| Formula | Space group | System | Theory | Remark | Result |
|---|---|---|---|---|---|
| Fe3Si | Fm-3m | Sn(Fe) (next to 8 Fe), site fraction 1/24 | r²SCAN | - | density of states within about 0.4 eV of the Fermi energy 0.767 states/eV per atom; spin polarization ratio near the Fermi energy -47.05 %; total magnetization of the cell 50.22 Bohr magnetons; largest single-site spin moment (m_max) 2.740 Bohr magnetons |
| BaSrMgAs2 | Cmc21 | (100) facet, 9.0 Å slab | HISS+SOC | - | calculated min. direct gap 1.248 eV |
| TiTaPt2AlCu3 | Pmm2 | - | PBEsol | - | calculated band-gap energy 0.0 eV |
| Zn4SSe2Te | R3m | (11-20) facet, 8.0 Å slab | HSE06 | - | calculated min. direct gap 2.750 eV |
| NaRhF6 | Fm-3m | O(F), x_O = 16.7% | v2-sregTM | doubtful: the average over energy may be far from the value at the Fermi level itself, and can even change the other way | density of states within about 0.4 eV of the Fermi energy 0.247 states/eV per atom |
| Hf2TiSe4Te2 | - | neutral V(Se) (site 2 of 4) in a sheet, vs. pure elements, 27 atoms/cell | HSE06 | doubtful: it includes the strain energy of another functional's geometry | E_f 3.3 eV |
| Ti4CuGa5 | P4/m | (110) facet, 13.1 Å slab | optB88-vdW | - | density of states within about 0.2 eV of the Fermi energy 0.771 states/eV per atom |
| Ba3Mg2Zn | P4/mmm | - | PBEsol | - | bulk modulus B0 20 GPa |
| Au4Ag5In | C2/m | (100) facet, 14.5 Å slab | PBEsol | - | surface energy 1.2 J m-2 |
| Ti2TaBi | P4/mmm | (110) facet, 4.9 Å slab | HSE06 | - | density of states within about 0.2 eV of the Fermi energy 0.791 states/eV per atom |
| CrPt5 | P4/mmm | (110) facet, 3.8 Å slab | LDA | doubtful: it includes the strain energy of another functional's geometry | surface energy 2.9 J m-2 |
| alpha-TiAu | - | Pt(Au), site fraction 1/16 | PBEsol | - | density of states within about 0.4 eV of the Fermi energy 0.612 states/eV per atom |
| TiAu2 | I4/mmm | - | r²SCAN | - | density of states within about 0.4 eV of the Fermi energy 0.509 states/eV per atom; spin polarization ratio near the Fermi energy 42.41 %; largest single-site spin moment (m_max) 0.488 Bohr magnetons |
| Ca2BiF | P4/nmm | (001) facet, 8.8 Å slab | HSE06 | - | calculated band-gap energy 1.5 eV |
| TiVPt3Si5 | P3m1 | Fe substituting for Pt (site 3 of 3), 1 in 9 | r²SCAN+rVV10 | doubtful: it includes the strain energy of another functional's geometry | substitution energy E_sub 0.4 eV |
| LaSnSbO6 | P312 | (11-20) surface, 5.3 Å film | r²SCAN | - | E_vac − E_VBM 7.3 eV |